DFT results

Calculations on a surface Ir atom (bonded to 9 Ir, and to N of the adsorbate; 1.1 Å below the adsorbate-free surface's top heavy atom) beside intact adsorbed HNEtMe on 0.25 ML O(fcc)/Ir(111)-(2×2) (θ = 0.98 nm⁻²) with r²SCAN ΔSCF on r²SCAN+rVV10 geometries (remark: its lab check passed, but had no case like this) yield an Ir 4f7/2 core-level binding energy relative to EF (calibrated against one experimental peak) of 60.48 eV, a ΔEB(Ir 4f7/2) relative to the substrate line of -0.33 eV, an Ir 4f7/2 core-level shift excluding final-state screening, relative to the same line of the substrate of -0.44 eV and a final-state (screening) contribution to the Ir 4f7/2 binding energy shift from the substrate line of 0.11 eV.